Computed values

## SnWS5 (space group C2, No. 5), +3% shear, axes [010] and [100]
DFT-PBEsol results
remark: doubtful: the cells may differ in a second way, such as a distortion that only some of them made, so their differences needn't come from the stated change
average nearest-neighbor distance ⟨dNN⟩: 2.289 Å
shortest Sn–X distance (X in the first shell): 2.398 Å
longest Sn bond length in the first coordination shell: 2.458 Å

## germanium monoselenide, freestanding sheet, under an in-plane biaxial strain of +3%
DFT-PBEsol results
average nearest-neighbor distance ⟨dNN⟩: 2.497 Å
thickness between the outermost atoms: 2.586 Å
shortest Ge–X distance (X in the first shell): 2.497 Å
longest Ge bond length in the first coordination shell: 2.686 Å

## In2GaN3 (space group P3m1), +4.5% shear strain between [1-100] and [0001]
DFT (LDA) results
average nearest-neighbor distance ⟨dNN⟩: 2.025 Å
shortest In–X distance (X in the first shell): 2.097 Å
longest In bond length in the first coordination shell: 2.158 Å

## TaWMoS6, freestanding sheet, under an in-plane biaxial strain of +2.4%
DFT-r2SCAN results
average nearest-neighbor distance ⟨dNN⟩: 2.432 Å
thickness between the outermost atoms: 3.058 Å
shortest Ta–X distance (X in the first shell): 2.460 Å
longest Ta bond length in the first coordination shell: 2.501 Å

## HfTaSe4 (space group C2/m, No. 12), in the HfVSe4 lattice
PBE+D3(BJ) results
average nearest-neighbor distance ⟨dNN⟩: 2.605 Å
mean distance between the tantalum site and the 6 closest atoms: 2.601 Å

## Si4C3Ge (space group Cm, No. 8), +3.6% shear, axes [100] and [010]
DFT-PBE results
average nearest-neighbor distance ⟨dNN⟩: 1.967 Å
shortest Ge–X distance (X in the first shell): 2.247 Å
longest Ge bond length in the first coordination shell: 2.264 Å

## Ti2NbVN4 (space group Pmmm, No. 47), (001) in-plane biaxial strain of -3%, no out-of-plane cell relaxation
DFT-r2SCAN results
average nearest-neighbor distance ⟨dNN⟩: 2.051 Å
shortest N–X distance (X in the first shell): 2.036 Å
longest N bond length in the first coordination shell: 2.154 Å

## ordered CdSn0.5Si0.5O3 (space group R3, No. 146), (10-10) in-plane biaxial strain of -3.6%, no out-of-plane cell relaxation
DFT-PBEsol results
average nearest-neighbor distance ⟨dNN⟩: 1.882 Å
shortest O–X distance (X in the first shell): 1.760 Å
longest O bond length in the first coordination shell: 2.147 Å

## ordered PbHf0.5Ti0.5O3 (space group P4mm, No. 99), (100) in-plane biaxial strain of +1.5%, no out-of-plane cell relaxation
DFT-PBE results
average nearest-neighbor distance ⟨dNN⟩: 2.061 Å
shortest O–X distance (X in the first shell): 1.749 Å
longest O bond length in the first coordination shell: 2.103 Å

## ordered Mg0.25Cd0.25Zn0.5O (space group R3m, No. 160), (11-20) in-plane biaxial strain of +2.25%, no out-of-plane cell relaxation
DFT-PBEsol results
average nearest-neighbor distance ⟨dNN⟩: 2.017 Å
shortest Zn–X distance (X in the first shell): 1.985 Å
longest Zn bond length in the first coordination shell: 2.039 Å

## ordered Mg0.5Zn0.5O (space group P3m1, No. 156), uniaxial [0001] strain of +1.6%, laterally clamped
DFT-PBE results
average nearest-neighbor distance ⟨dNN⟩: 2.006 Å
shortest Mg–X distance (X in the first shell): 1.994 Å
longest Mg bond length in the first coordination shell: 2.016 Å

## Y2ScAlO6 (space group P-6m2, No. 187), in the La2ScAlO6 lattice
DFT-PBEsol results
average nearest-neighbor distance ⟨dNN⟩: 2.070 Å
mean distance between the yttrium site and the 6 closest atoms: 2.364 Å

## TiWSi4 (space group Amm2, No. 38), uniaxial [001] strain of -3.6%, laterally clamped
DFT-r2SCAN results
average nearest-neighbor distance ⟨dNN⟩: 2.536 Å
shortest Ti–X distance (X in the first shell): 2.597 Å
longest Ti bond length in the first coordination shell: 2.642 Å

## La4MgOS6 (space group P63mc, No. 186), in the La4MnOS6 lattice
DFT-PBE results
average nearest-neighbor distance ⟨dNN⟩: 2.559 Å
mean distance between the magnesium site and the 3 closest atoms: 2.570 Å

## BiIn3O6 (space group R3), +3% uniaxial strain along [11-20], other dimensions held
DFT-PBE results
average nearest-neighbor distance ⟨dNN⟩: 2.208 Å
shortest In–X distance (X in the first shell): 2.163 Å
longest In bond length in the first coordination shell: 2.360 Å

## Co7Ge4 (space group P-6m2, No. 187), (0001) in-plane biaxial strain of +1.5%, no out-of-plane cell relaxation
DFT (LDA) results
average nearest-neighbor distance ⟨dNN⟩: 2.322 Å
shortest Co–X distance (X in the first shell): 2.275 Å
longest Co bond length in the first coordination shell: 2.611 Å

## niobium monocarbide (space group Fm-3m, No. 225), in the HfC lattice
DFT-PBEsol results
average nearest-neighbor distance ⟨dNN⟩: 2.305 Å
mean distance between the niobium site and the 6 closest atoms: 2.305 Å

## Sr2TiSnO6 (space group P4/mmm, No. 123), +2.25% shear, axes [001] and [100]
DFT-PBEsol results
average nearest-neighbor distance ⟨dNN⟩: 2.127 Å
shortest Sn–X distance (X in the first shell): 1.995 Å
longest Sn bond length in the first coordination shell: 2.034 Å

## InPb (space group Pm-3m, No. 221), in the LiPb lattice
DFT-PBE results
average nearest-neighbor distance ⟨dNN⟩: 3.090 Å
mean distance between the indium site and the 8 closest atoms: 3.090 Å

## PdFe (space group P-6m2, No. 187), in the CoFe lattice
DFT-PBEsol results
average nearest-neighbor distance ⟨dNN⟩: 2.385 Å
mean distance between the palladium site and the 12 closest atoms: 2.403 Å

## ordered Hf0.25Ti0.75 (space group P4/mmm, No. 123), +4.5% shear, axes [110] and [001]
DFT-PBE results
average nearest-neighbor distance ⟨dNN⟩: 2.871 Å
shortest Ti–X distance (X in the first shell): 2.838 Å
longest Ti bond length in the first coordination shell: 3.117 Å

## BaCa2Sn3O9 (space group P4/mmm, No. 123), in the BaSr2Sn3O9 lattice
DFT-PBEsol results
average nearest-neighbor distance ⟨dNN⟩: 2.200 Å
mean distance between the calcium site and the 12 closest atoms: 2.864 Å

## lead monoxide, freestanding sheet, under an in-plane biaxial strain of +0.5%
DFT-PBEsol results
average nearest-neighbor distance ⟨dNN⟩: 2.323 Å
thickness between the outermost atoms: 2.381 Å
shortest O–X distance (X in the first shell): 2.323 Å
longest O bond length in the first coordination shell: 2.323 Å

## HfWO4 (space group I-4m2, No. 119), in the HfTiO4 lattice
DFT (LDA) results
average nearest-neighbor distance ⟨dNN⟩: 1.956 Å
mean distance between the tungsten site and the 6 closest atoms: 1.976 Å